NbTa$_3$O$_{10}$ [#8], +1.5% biaxial strain parallel to (100); PET-OMat-S (machine-learned potential); energy relative to the unstrained cell 7.695 meV/atom; mean in-plane stress, positive in tension 5.781 GPa
anti-La2O3-type Mg$_3$Sb$_2$, +0.5% biaxial strain parallel to (11$\bar{2}$0); MS2; energy relative to the unstrained cell 0.307 meV/atom; mean in-plane stress, positive in tension 0.386 GPa
Zr$_2$HfN$_3$ [#187], -0.5% biaxial strain parallel to (0001); PET-OMAD-S (machine-learned potential); energy relative to the unstrained cell 0.948 meV/atom; mean in-plane stress, positive in tension -2.649 GPa
Mo$_2$W [#69], +1.5% axial strain in the [001] direction; PET-OMat-S (machine-learned potential); energy relative to the unstrained cell 3.333 meV/atom; uniaxial stress, positive in tension 4.450 GPa